First-principles data

1. CaZnGeSb2 in P-6m2, no. 187: rev-vdW-DF2 average DOS within approximately ±0.2 eV of the Fermi level 0.331 states/eV per atom
2. BaZnF2Cl2 in R-3m: DFT-PBE average electron effective mass 0.73 m_0
3. NiCo5Pd2 in P3m1, no. 156, under biaxial strain of +1.5% in the (0001) plane: DFT-PBE average DOS within approximately ±0.2 eV of the Fermi level 0.951 states/eV per atom, spin polarisation near the Fermi level -61.13 %, largest local magnetic moment (spin contribution) 1.768 μ_B
4. HfSi7C8 in P3m1, no. 156: GLLB-SC harmonic average of the effective mass of holes over crystal directions 0.881 m_0